Calculated properties

[r2SCANh] LaNiO₂ [C2/m]: calculated band gap Eg = 2.60 eV